- YNi2RuB in P4/mmm, No. 123: DFT-r2SCAN imaginary part of the interband dielectric function at 0.5 eV 21, imaginary part of the interband dielectric function at 0.75 eV 39, imaginary part of the interband dielectric function at 1 eV 36, imaginary part of the interband dielectric function at 1.25 eV 32, imaginary part of the interband dielectric function at 1.5 eV 29, imaginary part of the interband dielectric function at 2 eV 29
- Sc4ZrRu5 in P4/mmm, No. 123: DFT-r2SCAN imaginary part of the interband dielectric function at 0.5 eV 30, imaginary part of the interband dielectric function at 0.75 eV 14, imaginary part of the interband dielectric function at 1 eV 5.4, imaginary part of the interband dielectric function at 1.25 eV 3.4, imaginary part of the interband dielectric function at 1.5 eV 7.8, imaginary part of the interband dielectric function at 2 eV 13